Simulation summary

Calculations on the (001) surface of YRuSn2 intermetallic [Cmcm, #63] (14.7 Å thin film) with MS0 (remark: doubtful: it includes the strain energy of another functional's geometry) yield a surface energy of 1.33 J/m2. Calculations on the (110) surface of titanium zinc antimonide (Ti8ZnSb2) [C2/m, #12] (7.8 Å thin film) with r2SCAN yield a surface energy of 1.75 J/m2.